According to r²SCAN, Rh<sub>4</sub>B (#127) (spin polarization neglected) has a ρ of 10.70 g/cm3, a cohesive energy of 5.46 eV/atom and a density of states at the Fermi level of 1.313 per eV per atom. At the r²SCAN level, InCdAgS<sub>3</sub> (#8) shows a ρ of 4.79 g/cm3, an energy relative to the most stable decomposition products of 16 meV/atom and a cohesive energy of 3.16 eV/atom.